DFT results

We ran r2SCAN+rVV10 shifted to the HSE06 gap on BaMg2P2 (P-3m1) and found that its refractive index at long wavelengths is 2.67, its electronic permittivity is 7.14, its refractive index at 589 nm is 3.04, its birefringence at long wavelengths is 0.058, its birefringence at 589 nm is 0.072 and its onset of direct absorption at 1 per μm is 2.49 eV.

When LaYIrO6 (P-31c) is calculated with r2SCAN shifted to the HSE06 gap, the refractive index at long wavelengths is 2.38, the electronic permittivity is 5.65, the refractive index at 589 nm is 2.91, the birefringence at long wavelengths is 0.067, the birefringence at 589 nm is 0.109 and the onset of direct absorption at 1 per μm is 2.12 eV.

When K2MoOS3 (Pnma) is calculated with r2SCAN+rVV10 shifted to the HSE06 gap, the refractive index at long wavelengths is 2.22, the electronic permittivity is 4.94, the refractive index at 589 nm is 2.46, the birefringence at long wavelengths is 0.267, the birefringence at 589 nm is 0.469 and the onset of direct absorption at 1 per μm is 2.57 eV.

We ran r2SCAN+U shifted to the HSE06 gap on K2NaMoO4 (I-4) and found that its refractive index at long wavelengths is 1.79, its electronic permittivity is 3.22, its refractive index at 589 nm is 1.85, its birefringence at long wavelengths is 0.076, its birefringence at 589 nm is 0.081 and its onset of direct absorption at 1 per μm is 2.38 eV.

When Cu3Ti2Nb2O12 (C2/m) is calculated with r2SCAN shifted to the HSE06 gap, the refractive index at long wavelengths is 2.38, the electronic permittivity is 5.65, the refractive index at 589 nm is 2.49, the birefringence at long wavelengths is 0.015, the birefringence at 589 nm is 0.020 and the Abbe number is 15.

We ran r2SCAN shifted to the HSE06 gap on TlBa2O3Br (P4/nmm) and found that its refractive index at long wavelengths is 2.10, its electronic permittivity is 4.41, its refractive index at 589 nm is 2.28, its birefringence at long wavelengths is 0.044, its birefringence at 589 nm is 0.020 and its onset of direct absorption at 1 per μm is 2.25 eV.

We ran r2SCAN shifted to the HSE06 gap on Eu2MgWO6 (I4/m) and found that its refractive index at long wavelengths is 2.82, its electronic permittivity is 7.93, its refractive index at 589 nm is 1.18, its birefringence at long wavelengths is 0.095, its birefringence at 589 nm is 0.088 and its onset of direct absorption at 1 per μm is 1.33 eV.

We ran r2SCAN+U shifted to the HSE06 gap on Li7MoO6 (P1) and found that its refractive index at long wavelengths is 1.96, its electronic permittivity is 3.86, its refractive index at 589 nm is 2.05, its birefringence at long wavelengths is 0.084, its birefringence at 589 nm is 0.123 and its onset of direct absorption at 1 per μm is 1.91 eV.

When Rb3ScCr2S6 (C2/m) is calculated with r2SCAN shifted to the HSE06 gap, the refractive index at long wavelengths is 2.38, the electronic permittivity is 5.66, the refractive index at 589 nm is 2.56, the birefringence at long wavelengths is 0.187, the birefringence at 589 nm is 0.276 and the Abbe number is 8.0.

We ran r2SCAN+U shifted to the HSE06 gap on MgMnInO4 (P4_122) and found that its refractive index at long wavelengths is 1.93, its electronic permittivity is 3.73, its refractive index at 589 nm is 1.98, its birefringence at long wavelengths is 0.153, its birefringence at 589 nm is 0.172 and its Abbe number is 24.

When SrGa2Te4 (I4/m) is calculated with r2SCAN+rVV10 shifted to the HSE06 gap, the refractive index at long wavelengths is 2.85, the electronic permittivity is 8.15, the refractive index at 589 nm is 3.40, the birefringence at long wavelengths is 0.300, the birefringence at 589 nm is 0.406 and the onset of direct absorption at 1 per μm is 2.25 eV.

When orthorhombic lead chromate is calculated with r2SCAN shifted to the HSE06 gap, the refractive index at long wavelengths is 2.30, the electronic permittivity is 5.30, the refractive index at 589 nm is 2.44, the birefringence at long wavelengths is 0.099, the birefringence at 589 nm is 0.148 and the Abbe number is 11. In the lab, PbCrO4 (crocoite, P21/c) shows a refractive index of 2.31 and a size of the birefringence of 0.35 (single crystal, at 589 nm).

When Ca4OCl6 (P6_3mc) is calculated with r2SCAN shifted to the HSE06 gap, the refractive index at long wavelengths is 1.78, the electronic permittivity is 3.15, the refractive index at 589 nm is 1.80, the birefringence at long wavelengths is 0.009, the birefringence at 589 nm is 0.009 and the Abbe number is 44.

We ran r2SCAN shifted to the HSE06 gap on HfO2 (C2/m) and found that its refractive index at long wavelengths is 1.90, its electronic permittivity is 3.61, its refractive index at 589 nm is 1.93, its birefringence at long wavelengths is 0.062, its birefringence at 589 nm is 0.065 and its Abbe number is 47. Experimentally, HfO2 (phase not stated) has a refractive index of 1.95 (infrared) and an electronic permittivity of 4 (from refractive index squared).

We ran r2SCAN+U shifted to the HSE06 gap on PbCdMn2F8 (Cmmm) and found that its refractive index at long wavelengths is 1.60, its electronic permittivity is 2.55, its refractive index at 589 nm is 1.62, its birefringence at long wavelengths is 0.031, its birefringence at 589 nm is 0.033 and its Abbe number is 40.

We ran r2SCAN+rVV10 shifted to the HSE06 gap on K3InCl6 (P2_1/c) and found that its refractive index at long wavelengths is 1.67, its electronic permittivity is 2.79, its refractive index at 589 nm is 1.70, its birefringence at long wavelengths is 0.007, its birefringence at 589 nm is 0.007 and its Abbe number is 41.

We ran r2SCAN+U shifted to the HSE06 gap on rhombohedral cobalt hexafluorozirconate (R-3) and found that its refractive index at long wavelengths is 1.49, its electronic permittivity is 2.21, its refractive index at 589 nm is 1.50, its birefringence at long wavelengths is 0.001, its birefringence at 589 nm is 0.001 and its Abbe number is 62.

When CdSb6S8I4 (P-1) is calculated with r2SCAN+rVV10 shifted to the HSE06 gap, the refractive index at long wavelengths is 2.93, the electronic permittivity is 8.58, the refractive index at 589 nm is 3.34, the birefringence at long wavelengths is 0.419, the birefringence at 589 nm is 0.627 and the onset of direct absorption at 1 per μm is 2.46 eV.

When CsCoRuF6 (P-1) is calculated with r2SCAN+U shifted to the HSE06 gap, the refractive index at long wavelengths is 1.60, the electronic permittivity is 2.55, the refractive index at 589 nm is 1.62, the birefringence at long wavelengths is 0.026, the birefringence at 589 nm is 0.047 and the onset of direct absorption at 1 per μm is 2.87 eV.

We ran r2SCAN+rVV10 shifted to the HSE06 gap on magnesium telluride (Pm-3n) and found that its refractive index at long wavelengths is 2.07, its electronic permittivity is 4.29, its refractive index at 589 nm is 2.19, its Abbe number is 12, its onset of direct absorption at 1 per μm is 3.08 eV and its theoretical onset above band gap is 0.06 eV.

When C10H8Br2CuN2 (C2/c) is calculated with r2SCAN+rVV10 shifted to the HSE06 gap, the refractive index at long wavelengths is 1.90, the electronic permittivity is 3.63, the refractive index at 589 nm is 1.97, the birefringence at long wavelengths is 0.456, the birefringence at 589 nm is 0.521 and the Abbe number is 16.

When NaBiP4O12 (P2_1/c) is calculated with r2SCAN shifted to the HSE06 gap, the refractive index at long wavelengths is 1.68, the electronic permittivity is 2.83, the refractive index at 589 nm is 1.70, the birefringence at long wavelengths is 0.043, the birefringence at 589 nm is 0.046 and the Abbe number is 52.

We ran r2SCAN shifted to the HSE06 gap on Ca3Zn3Te2O12 (Ia-3d) and found that its refractive index at long wavelengths is 1.85, its electronic permittivity is 3.43, its refractive index at 589 nm is 1.88, its Abbe number is 38, its onset of direct absorption at 1 per μm is 4.48 eV and its theoretical onset above band gap is 0.24 eV.

When spinel Dy2CdS4 is calculated with r2SCAN+rVV10 shifted to the HSE06 gap (remark: 4f levels left out), the refractive index at long wavelengths is 2.35, the electronic permittivity is 5.54, the refractive index at 589 nm is 2.52, the onset of direct absorption at 1 per μm is 3.14 eV, the theoretical onset above band gap is 1.12 eV and the onset of direct absorption at 10 per μm is 3.77 eV.